Task: estimate the PBEsol result for Ag$_3$Sn in Pmmn (D0a, b < c < a, (010)[100] shear, other stress components relaxed) (remark: not checked against measurements).
Answer: engineering shear strain at the peak stress 12 %

Q: What does r²SCAN give for silicon carbide in F$\bar{4}$3m (fully relaxed (110)[001] shear deformation) (remark: not checked against measurements)?
A: The engineering shear strain at the peak stress is 26.2 %.